First-principles data

Task: estimate the r²SCAN+rVV10 result for monoclinic Ag2CsIBr2 (space group #11).
Answer: nearest neighbours (Ag–Br) 2.68 Å, nearest neighbours (Ag–I) 2.88 Å and nearest neighbours (Cs–Br) 3.61 Å

Q: What does r2SCAN give for rhombohedral Cr8GaZn3S16 (space group #160) (remark: metallic, and in good metals electrons carry most of the heat)?
A: The bulk over shear modulus is 1.97, the longitudinal sound speed is 6.13 km/s, the transverse sound speed is 3.38 km/s, the mean sound speed is 3.76 km/s, the Debye temperature is 429 K and the minimum lattice thermal conductivity is 1.0 W/(m K).

Q: What does r2SCAN give for LaPu2H8 (space group Immm)?
A: The formation energy is -0.63 eV/atom.

Task: estimate the r2SCAN result for monoclinic NpPO4F (space group #14).
Answer: shear modulus 46.4 GPa, Young's modulus 123 GPa, Poisson ratio 0.33, density 6.13 g/cm³, hydrostatic bulk modulus 112 GPa and universal anisotropy index 3.9

Task: estimate the r2SCAN result for orthorhombic TaCa5N5 (space group #57).
Answer: calculated band gap 1.98 eV

Task: estimate the HSE06 result for monoclinic SrVO6P (space group #14).
Answer: calculated least direct gap 4.18 eV and calculated band gap with spin-orbit coupling 4.08 eV

Q: What does r2SCAN give for tetragonal AcBaRb2F8 (space group #119)?
A: The mean Bader basin volume (Rb) is 25.2 Å³, the mean Bader basin volume (Ba) is 24.4 Å³, the mean Bader basin volume (Ac) is 21.6 Å³ and the mean Bader basin volume (F) is 17.0 Å³.

Q: What does r2SCAN give for Y4Ga2S (space group C2/m)?
A: The electrons per atom (filled shells, Y 4d) is 2.0, the band centre from the Fermi level (filled shells, Y 4d) is -2.02 eV, the electrons per atom (filled shells, Ga 4s) is 1.2, the band centre from the Fermi level (filled shells, Ga 4s) is -6.23 eV, the electrons per atom (filled shells, Ga 4p) is 2.5 and the band centre from the Fermi level (filled shells, Ga 4p) is -1.67 eV.

Task: estimate the r2SCAN result for monoclinic AlCu2Pd8 (space group #12).
Answer: colour CIELAB (L*) 83, colour CIELAB (a*) 1, colour CIELAB (b*) 4 and colour CIELAB (C*) 4

Q: What does r²SCAN+U give for monoclinic V2Ti2Li3O8 (space group #12)?
A: The electron density of states mass is 1.9 m_e, the effective density of conduction states at 300 K is 6.6e+19 per cm³, the distance to the next conduction band of its spin is 0.07 eV, the hole mass is 3.3 m_e, the hole density of states mass is 5.2 m_e and the effective density of valence states at 300 K is 3e+20 per cm³.

Task: estimate the r2SCAN result for monoclinic Sc6C2NS3 (space group #12) (remark: metallic, and in good metals electrons carry most of the heat).
Answer: bulk over shear modulus 1.36, longitudinal sound speed 8.54 km/s, transverse sound speed 5.21 km/s, mean sound speed 5.75 km/s, Debye temperature 696 K and minimum lattice thermal conductivity 1.7 W/(m K)

Task: estimate the r2SCAN result for tetragonal GaCu2YSi (space group #107).
Answer: interband ε2 (0.5 eV) 11, interband ε2 (0.75 eV) 22, interband ε2 (1 eV) 24, interband ε2 (1.25 eV) 16, interband ε2 (1.5 eV) 14 and interband ε2 (2 eV) 14

Task: estimate the r²SCAN+rVV10 result for monoclinic MnTl2Sb2S6 (space group #12).
Answer: states at Fermi level with spin-orbit coupling 0.40 per eV per atom

Task: estimate the r2SCAN result for tetragonal ZnAu5Pd4 (space group #123).
Answer: states at Fermi level with spin-orbit coupling 0.44 per eV per atom

Q: What does HSE06 give for monoclinic RhAc2LiO6 (space group #12)?
A: The calculated band gap is 1.17 eV.

Task: estimate the r2SCAN result for orthorhombic InCsF4 (space group #57).
Answer: volume 18.7 Å³/atom

Task: estimate the r2SCAN result for cubic SnCoFeV (space group #216).
Answer: site moments (V) -0.68 μB, site moments (Fe) 1.89 μB and site moments (Co) 1.20 μB

Q: What does r²SCAN+rVV10 give for La4ZnTe3 (space group Cmmm)?
A: The calculated band gap is 0.00 eV.

Task: estimate the r²SCAN + SOC result for monoclinic Fr5BrF4 (space group #12).
Answer: valence spin splitting 0.00 meV, valence spin splitting coefficient α 0.00 eV Å, conduction spin splitting 0.00 meV and conduction spin splitting coefficient α 0.00 eV Å

Task: estimate the r2SCAN result for trigonal ordered Sr0.5Ca0.5AlSi (space group #164).
Answer: interband ε2 (3 eV) 14 and interband ε2 (5 eV) 6.7

Q: What does r²SCAN+U give for monoclinic WMgBaF7 (space group #14)?
A: The formation energy is -3.43 eV/atom.

Q: What does r2SCAN give for tetragonal ThLiAsO (space group #129)?
A: The energy above hull is 0.0 meV/atom, the cohesive energy is 5.67 eV/atom, the density is 7.75 g/cm³ and the formation energy with spin-orbit coupling is -2.359 eV/atom.

Task: estimate the r2SCAN result for tetragonal Zn2AuLa5 (space group #140).
Answer: net magnetic moment 0.00 μB/atom

Task: estimate the r2SCAN result for ZrAgSn (space group P63mc).
Answer: plasma frequency 2.95 eV, rms Fermi velocity 4.62 ×10⁵ m/s, resistivity times mean free path 27.7 ×10⁻¹⁶ Ω m², lowest plasma frequency 1.79 eV, highest plasma frequency 4.44 eV and resistivity times mean free path along best axis 12.7 ×10⁻¹⁶ Ω m²